DFT results

r²SCAN run on cubic Bi3O11Ru3(100) surface (Pn-3) finished: surface energy σ = 0.87 J/m²
r²SCAN run on Mg3Ag7Hg2 (C2/m), (100) surface finished: surface energy σ = 0.77 J/m²